Computed values

HSE gives MgHf₂CN₂ (space group P3̄m1, No. 164) a formation enthalpy of -1.32 eV atom⁻¹.
r²SCAN predicts that ErAl₃C₃ (space group P6₃/mmc, No. 194) has a mass per unit volume of 5.48 g/cm3 and an energy above the convex hull of competing phases of -115 meV/atom.
HSE predicts that Rb₂InGaH₄ (space group C2/m, No. 12) has a calculated lowest direct bandgap of 1.54 eV.
r²SCAN predicts that BaFe₂AsP (space group I4mm, No. 107) has a mass per unit volume of 5.77 g/cm3, a crystal binding energy relative to isolated atoms of 4.27 eV atom⁻¹ and an electronic DOS g(E_F) of 0.10 per eV per atom.
Experiment gives BaNiS2 (P4/nmm) a density of 4.93 g/cm³ (tetragonal, single crystal, from cell volume, X-ray). r2SCAN+rVV10 predicts that BaNiS₂ (space group P4/nmm, No. 129) has a mass per unit volume of 4.93 g/cm3, an energy above the convex hull of competing phases of 5 meV/atom and a crystal binding energy relative to isolated atoms of 4.78 eV atom⁻¹.
GGA-PBE predicts that Zn₃NiO₄ (space group Pm3̄m, No. 221) has a site magnetic moment (max.) of 1.40 μ_B, a μ_0M of 0.00 T and a FM stabilisation energy against the most favourable competing order of -285 meV per magnetic atom.
r2SCAN+rVV10 gives Ag₂PbSnI₆ (space group R3, No. 146) a formation enthalpy of -0.46 eV atom⁻¹.
GGA-PBE gives Ce₂Ir₄Si₃P (space group P4mm, No. 99) a volume of 16.8 Å3/atom.